* LaPt (space group Cmcm): DFT-r2SCAN net magnetic moment μ 0.0 Bohr magnetons per atom
* IrAl₃ (space group P6₃/mmc, #194): DFT-r2SCAN B0 165 GPa